Simulation summary

When Fe3Sn2 [R-3m] (+3% biaxial strain in the (0001) plane) is calculated with PBEsol, the volume per atom is 16 Å³/atom.